Calculated properties

Al3Sc intermetallic (space group Pm-3m, #221), N interstitial defect (N_{i}), in equilibrium with NH3 and H2 at 1 bar each, compound phases excluded by DFT (r2SCAN) (remark: not checked against measurements; beyond the dilute limit, so only a formal value) => common logarithm of the equilibrium N-to-host atom ratio in solid solution at 100 °C 1.1, common logarithm of the equilibrium N-to-host atom ratio in solid solution at 400 °C 1.2, common logarithm of the equilibrium N-to-host atom ratio in solid solution at 800 °C 1.4
Ru (space group P6_3/mmc, #194), N at a vacancy trap site, equilibrated vacancies, P_N2 = 1 bar, provided no compound phase forms by r²SCAN+rVV10 on rescaled r²SCAN geometries (remark: not checked against measurements) => common logarithm of the equilibrium N-to-host atom ratio in solid solution at 100 °C -49.9, common logarithm of the equilibrium N-to-host atom ratio in solid solution at 400 °C -29.5, common logarithm of the equilibrium N-to-host atom ratio in solid solution at 800 °C -19.9